Within the RPA on formation and cohesion (on r2SCAN's orbitals), LiMgPdSn-type MnFeCoSi (remark: from α-Mn and ferromagnetic hcp Co) is found to have a RPA energy of formation ΔEf of -0.27 eV/atom. Within the RPA on formation and cohesion (on r2SCAN's orbitals), Mg2Cu3Zn [R-3m] is found to have a RPA energy of formation ΔEf of -0.16 eV/atom and an E_coh (RPA) of 2.43 eV/atom. alpha′-FeCo was studied in the RPA on formation and cohesion (on r2SCAN's orbitals) (remark: from ferromagnetic hcp Co), where its RPA energy of formation ΔEf equals -0.12 eV/atom.